compound  symmetry  case  theory  remark  result
Ba2ZrTiO6  Fm-3m  [001] axis strained uniaxially by -0.5%  DFT-PBEsol  -  crystallographic density Dx 6.263 g/cm^3; mean distance to the closest neighbouring atom 2.170 Å; shortest Ti nearest-neighbour distance 1.972 Å; first-shell Ti bond distance (max.) 1.987 Å; mean transverse normal strain 0.118 %
MoSeTe  P-6m2  -  DFT (LDA)  doubtful  hole effective mass (harmonic mean over directions) 0.979 m0